Simulation summary

Compound & Theory & Remark & E$_{th}$ (thermochemical, 0 K) [eV] \\
\hline
the gas-phase ion-pair formation e⁻ + TeCl(OEt) → TeCl⁻ + OEt⁺ (rearranged) + e⁻ & CCSD(T)//ωB97X-D3(BJ) & not checked against measurements & 6.31 \\